Simulation summary

ZnO (P63mc), wurtzite structure, under a constant hydrostatic tension of 2 GPa, in tension along [2-1-10], other stresses relaxed, stress and strain counted from the hydrostatic state
functional: r2SCAN meta-GGA
transverse strain (perpendicular to the load and to [0001], at 15% tensile strain): -7.6 %
transverse strain (perpendicular to the load and to [0001], at 17.5% tensile strain): -9.2 %
transverse strain (perpendicular to the load and to [0001], at 18.2% tensile strain): -9.8 %
transverse strain (perpendicular to the load and to [0001], at 20% tensile strain): -10.4 %

gallium monoarsenide (F-43m), periodically ordered alloy containing 1 Se_As per 8 As lattice sites, neutral Ga8As7Se cell of symmetry F-43m, in tension along [111], other stresses relaxed
functional: r2SCAN meta-GGA
transverse strain (along [1-10], at 13.2% tensile strain): -2.1 %
transverse strain (along [1-10], at 13.8% tensile strain): -2.1 %
transverse strain (along [1-10], at 14.4% tensile strain): -2.1 %
transverse strain (along [1-10], at 15% tensile strain): -2.1 %

tungsten monocarbide (P-6m2), WC-type structure, under a constant hydrostatic tension of 2 GPa, in tension along [2-1-10], other stresses relaxed, stress and strain counted from the hydrostatic state
functional: r2SCAN meta-GGA
transverse strain (perpendicular to the load and to [0001], at 1% tensile strain): -0.3 %
transverse strain (perpendicular to the load and to [0001], at 2.5% tensile strain): -0.8 %
transverse strain (perpendicular to the load and to [0001], at 5% tensile strain): -1.5 %
transverse strain (perpendicular to the load and to [0001], at 7.5% tensile strain): -2.2 %
transverse strain (perpendicular to the load and to [0001], at 10% tensile strain): -2.8 %
transverse strain (perpendicular to the load and to [0001], at 12.5% tensile strain): -3.6 %

titanium disilicide (P6222), C40 structure, in tension along [2-1-10], other stresses relaxed
functional: r2SCAN meta-GGA
transverse strain (perpendicular to the load and to [0001], at 1% tensile strain): -0.1 %
transverse strain (perpendicular to the load and to [0001], at 2.5% tensile strain): -0.3 %
transverse strain (perpendicular to the load and to [0001], at 5% tensile strain): -0.4 %
transverse strain (perpendicular to the load and to [0001], at 7.5% tensile strain): -0.6 %
transverse strain (perpendicular to the load and to [0001], at 10% tensile strain): -0.7 %
transverse strain (perpendicular to the load and to [0001], at 12.5% tensile strain): -0.9 %

dipalladium silicide (P-62m), Fe2P-type structure, in tension along [10-10], other stresses relaxed
functional: r2SCAN meta-GGA
remark: past the first instability in r2SCAN
transverse strain (along [-12-10], at 5% tensile strain): -1.0 %
transverse strain (along [-12-10], at 7.5% tensile strain): -0.7 %
transverse strain (along [-12-10], at 10% tensile strain): -0.3 %
transverse strain (along [-12-10], at 12.5% tensile strain): 0.6 %
transverse strain (along [-12-10], at 15% tensile strain): 1.1 %
transverse strain (along [-12-10], at 17.5% tensile strain): 1.2 %

gallium mononitride (P63mc), periodically ordered alloy containing 1 Mg_Ga per 8 Ga lattice sites, wurtzite structure, neutral Ga7MgN8 cell of symmetry P3m1, in tension along [0001], other stresses relaxed
functional: r2SCAN meta-GGA
remark: run without spin, though a magnetic state lies lower at the highest stress
transverse strain (perpendicular to the load and to [2-1-10], at 13.6% tensile strain): -1.7 %
transverse strain (perpendicular to the load and to [2-1-10], at 15% tensile strain): -1.7 %

platinum (Fm-3m), in tension along [100], other stresses relaxed
functional: r2SCAN meta-GGA
remark: a lower, probably false magnetic state was set aside
transverse strain (perpendicular to the load and to [010], at 1% tensile strain): -0.4 %
transverse strain (perpendicular to the load and to [010], at 2.5% tensile strain): -1.0 %
transverse strain (perpendicular to the load and to [010], at 5% tensile strain): -1.9 %

VN (Fm-3m), in tension along [110], other stresses relaxed
functional: r2SCAN meta-GGA
remark: in r2SCAN the structure is unstable, or nearly so, even before it's strained
transverse strain (perpendicular to the load and to [001], at 30% tensile strain): -7.3 %
transverse strain (perpendicular to the load and to [001], at 32.5% tensile strain): -7.2 %
transverse strain (perpendicular to the load and to [001], at 35% tensile strain): -7.0 %
transverse strain (perpendicular to the load and to [001], at 37.5% tensile strain): -6.8 %
transverse strain (perpendicular to the load and to [001], at 40% tensile strain): -6.7 %
transverse strain (perpendicular to the load and to [001], at 42.5% tensile strain): -6.4 %

NiAl3 (Pnma), cementite-type structure, axes c < a < b, in tension along [001], other stresses relaxed
functional: r2SCAN meta-GGA
transverse strain (along [100], at 13.8% tensile strain): -3.5 %
transverse strain (along [100], at 15% tensile strain): -3.9 %
transverse strain (along [100], at 16.2% tensile strain): -4.4 %
transverse strain (along [100], at 17.5% tensile strain): -4.8 %

wolfram (Im-3m), periodically ordered alloy containing 1 Bi_W per 16 W lattice sites, neutral W15Bi cell of symmetry Pm-3m, in tension along [100], other stresses relaxed
functional: r2SCAN meta-GGA
transverse strain (along [010], at 1% tensile strain): -0.3 %
transverse strain (along [010], at 2.5% tensile strain): -0.8 %
transverse strain (along [010], at 5% tensile strain): -1.6 %
transverse strain (along [010], at 7.5% tensile strain): -2.3 %
transverse strain (along [010], at 10% tensile strain): -3.1 %
transverse strain (along [010], at 12.5% tensile strain): -4.0 %

elemental ruthenium (P63/mmc), periodically ordered alloy containing 1 Y_Ru per 16 Ru lattice sites, neutral Ru15Y cell of symmetry P-6m2, in tension along [0001], other stresses relaxed
functional: r2SCAN meta-GGA
remark: run without spin, though a magnetic state lies lower at the highest stress
transverse strain (perpendicular to the load and to [2-1-10], at 15% tensile strain): -2.8 %
transverse strain (perpendicular to the load and to [2-1-10], at 17.5% tensile strain): -3.2 %
transverse strain (perpendicular to the load and to [2-1-10], at 20% tensile strain): -3.6 %

Ge (Fd-3m), ordered alloy with P on 1 of 16 Ge sites, neutral Ge15P cell of symmetry R3m, in tension along [111], other stresses relaxed
functional: r2SCAN meta-GGA
transverse strain (perpendicular to the load and to [1-10], at 1% tensile strain): -0.3 %
transverse strain (perpendicular to the load and to [1-10], at 2.5% tensile strain): -0.6 %
transverse strain (perpendicular to the load and to [1-10], at 5% tensile strain): -1.0 %
transverse strain (perpendicular to the load and to [1-10], at 7.5% tensile strain): -1.3 %
transverse strain (perpendicular to the load and to [1-10], at 10% tensile strain): -1.6 %
transverse strain (perpendicular to the load and to [1-10], at 12.5% tensile strain): -1.8 %

CoFe (Pm-3m), in tension along [111], other stresses relaxed
functional: DFT (PBEsol)
transverse strain (perpendicular to the load and to [1-10], at 1% tensile strain): -0.2 %
transverse strain (perpendicular to the load and to [1-10], at 2.5% tensile strain): -0.6 %
transverse strain (perpendicular to the load and to [1-10], at 5% tensile strain): -1.1 %
transverse strain (perpendicular to the load and to [1-10], at 7.5% tensile strain): -1.6 %
transverse strain (perpendicular to the load and to [1-10], at 10% tensile strain): -2.2 %
transverse strain (perpendicular to the load and to [1-10], at 12.5% tensile strain): -2.7 %

tantalum trialuminide (I4/mmm), D022 structure, under a constant hydrostatic tension of 2 GPa, in tension along [100], other stresses relaxed, stress and strain counted from the hydrostatic state
functional: r2SCAN meta-GGA
remark: past the first instability in r2SCAN
transverse strain (perpendicular to the load and to [010], at 13.8% tensile strain): 0.0 %
transverse strain (perpendicular to the load and to [010], at 15% tensile strain): 0.4 %
transverse strain (perpendicular to the load and to [010], at 15.6% tensile strain): 0.7 %
transverse strain (perpendicular to the load and to [010], at 16.2% tensile strain): 1.4 %
transverse strain (perpendicular to the load and to [010], at 17.5% tensile strain): 6.9 %

magnesium difluoride (P42/mnm), rutile-type structure, in tension along [001], other stresses relaxed
functional: r2SCAN meta-GGA
remark: past the first instability in r2SCAN
transverse strain (perpendicular to the load and to [100], at 20% tensile strain): -4.4 %
transverse strain (perpendicular to the load and to [100], at 22.5% tensile strain): -4.8 %
transverse strain (perpendicular to the load and to [100], at 25% tensile strain): -5.1 %
transverse strain (perpendicular to the load and to [100], at 27.5% tensile strain): -5.4 %
transverse strain (perpendicular to the load and to [100], at 30% tensile strain): -5.7 %
transverse strain (perpendicular to the load and to [100], at 32.5% tensile strain): -5.9 %

copper dialuminide (I4/mcm), C16 structure, in tension along [100], other stresses relaxed
functional: r2SCAN meta-GGA
transverse strain (along [010], at 9.4% tensile strain): -4.3 %
transverse strain (along [010], at 10% tensile strain): -4.6 %
transverse strain (along [010], at 11.2% tensile strain): -5.5 %
transverse strain (along [010], at 11.9% tensile strain): -6.0 %
transverse strain (along [010], at 12.5% tensile strain): -7.1 %

copper (Fm-3m), periodically ordered alloy containing 1 La_Cu per 16 Cu lattice sites, neutral Cu15La cell of symmetry Im-3m, in tension along [110], other stresses relaxed
functional: r2SCAN meta-GGA
transverse strain (perpendicular to the load and to [001], at 6.2% tensile strain): 1.6 %
transverse strain (perpendicular to the load and to [001], at 7.5% tensile strain): 2.1 %